[evGW@r2SCAN] In3Al2PSb4 (space group C2, #5), (001) biaxial strain, ε = +1.5%: theoretical minimum direct band gap = 1.078 eV
[optB88-vdW] InSb2Se4 (space group Cm, #8), ordered R3m structure (remark: doubtful: it includes the strain energy of another functional's geometry): total energy with respect to the C2/m configuration with 40% unlike-atom pairs = 23.05 meV per atom
[HSE06] ScPbIO6 (space group P312, #149): theoretical E_gap = 3.3 eV
[PBEsol] AuCd2InSe4 (space group I-42m): volumetric mass density = 6.390 g/cm^3, mean nearest-neighbor separation = 2.602 Å, lattice parameter along the a axis = 6.066 Å, c lattice constant = 12.04 Å, Au-site bond length averaged over the 4 nearest neighbours = 2.584 Å
[evGW0@r2SCAN] SrGe3Te4 (space group Pm, #6), in the BaGe3Te4 lattice: theoretical minimum direct band gap = 0.964 eV, median optical excitation energy = 3.183 eV
[r2SCAN+rVV10] Mn4CoPtNi4 (space group P4/m, #83) (remark: not the ground state; doubtful: it relaxed to a cell whose proportions differ from the given one's by over 8%): V/N = 12 Å³ per atom
[rVV10] AuSnBi (space group I4mm, #107): E_f = 0.0 eV atom⁻¹
[PBEsol] Mo6Co7 (space group R-3m, #166), 4.5 GPa: change in cell volume = -1.486 %
[r²SCAN] Rh4CuAl3 (space group Pmmm): V/N = 13 Å³ per atom
[r²SCAN] SrNiPdInSi (space group Pma2, #28): E_f = -0.6 eV atom⁻¹
[mBEEF] RuCoSi (space group P4/nmm, #129) (remark: doubtful): E_f = -0.3 eV atom⁻¹
[r²SCAN] In2O3 (space group C2/m), at 15 GPa: longest O bond length in the first coordination shell = 2.325 Å, change in cell volume = -6.958 %
[SevenNet-l3i5 (machine-learned potential)] Ba2AgIn2O6 (space group C2/m, #12): lowest zone-center optical phonon frequency (negative if imaginary) = 29.48 cm⁻¹
[SOGGA] Pb2SnZnTe4 (space group P4/mmm, #123): V/N = 30 Å³ per atom
[r²SCAN] ordered CoGa0.8Al0.2 (space group P4/mmm, #123), -1.5% [110] uniaxial strain: strain energy per atom = 2.316 meV per atom, stress along the uniaxial loading direction (positive for tension) = -4.037 GPa
[PBEsol] CuTa2O6 (space group P-42_1m, #113): E_f = -2.3 eV atom⁻¹
[SOGGA11] Cd6S2SeTe3 (space group P3m1, #156): V/N = 34 Å³ per atom
[PBEsol] Mn7Pd9 (space group I4/mmm, #139), (110) biaxial strain, ε = +1.2% (remark: not the ground state): εzz (z normal to the (110) plane) = -1.152 %
[r²SCAN] BaCa3Se4 (space group Cmmm): K0 = 48 GPa
[HSE06] VNi5As (space group P4/mmm) (remark: doubtful): V/N = 12 Å³ per atom
[LDA] Pb (space group Pm-3n, #223) (remark: doubtful: the k-mesh, or the interpolation on it, may be too coarse): DOS within ~0.2 eV of EF = 0.653 states/eV per atom
[mBEEF] In4SeS2 (space group R-3m) (remark: doubtful): DOS within ~0.2 eV of EF = 0.358 states/eV per atom
[PBEsol] Ga2B5N6P (space group R3m, #160): V/N = 8 Å³ per atom
[HSE06] La4ZnAg5 (space group Amm2, #38): E_f = -0.3 eV atom⁻¹
[r²SCAN] Fe2In3 (space group P-3m1), +2% biaxial strain in the (0001) plane: V/N = 20 Å³ per atom
[PBEsol] IrCo3 (space group P-6m2, #187) (remark: not the ground state): mean carrier speed at the Fermi energy = 2.638 10⁵ m/s, spin polarisation near the Fermi level = -3.47 %, maximum site-projected spin moment = 1.656 Bohr magnetons
[LDA] La4H11F (space group Cm, #8) (remark: doubtful: it includes the strain energy of another functional's geometry): E_f = -1.0 eV atom⁻¹
[HSE06+BSE] zinc blende MgSe, applied [001]–[110] shear of +2.25%: BSE refractive index at 589 nm = 2.460; vs experiment: unstrained MgSe (phase not stated): refractive index 2.42 (at 589 nm)
[r²SCAN] delafossite CuGaO2, -0.75% [11-20] uniaxial strain (remark: doubtful): orientationally averaged effective hole mass (harmonic average) = 1.621 m0
[HSE06] tetragonal InTe (space group I4/mcm): strong-absorption onset (α = 10 μm⁻¹) = 1.965 eV, 589 nm reflectivity = 40.74 %, index of refraction at 589 nm = 4.445, k (589 nm) = 0.599, index of refraction at 193 nm = 1.126, k (193 nm) = 2.213
[LDA] UPtIn (space group P-62m, #189): V/N = 20 Å³ per atom
[optPBE-vdW] WTiMo2Te8 (space group Imm2, #44), +2.4% strain along the [010] axis, no transverse cell relaxation: DOS within ~0.4 eV of EF = 0.488 states/eV per atom